Formula	Case	Method	Remark	0/-1 trap level above the InP valence band edge [eV]
interstitial H near the Al₂O₃/In-terminated InP(001) interface	0.7 Å into the amorphous Al2O3 from interface 2, the lower cation-terminated (001) face of InP against Al2O3, bonded to 1 O at charge +1, bonded to 1 In at charge -1	TASK	one site in one model; a metastable level in HSE06; the H stays a proton, with its electrons on the stack's own atoms; the same calculation in HSE06 missed its lab check	0.50